Calculated properties

When unstrained GeTe (R3m) is measured, the optical gap is 0.5 eV.
Task: estimate the SG4 result for GeTe in Cmc21 (on the lattice of SiTe).
Answer: calculated band gap 0.00 eV

Task: estimate the WC result for trigonal GeSi2 in P-3m1, #164.
Answer: calculated band gap 0.45 eV

Q: What does HSE06 give for cubic NbRu2Cu in Fm-3m, #225 (remark: without LO-TO splitting)?
A: The top optical phonon is 201 cm⁻¹.

Task: estimate the vdW-DF3-opt1 result for ε-Fe.
Answer: lowest optical phonon at the zone centre (negative if imaginary) 249.7 cm⁻¹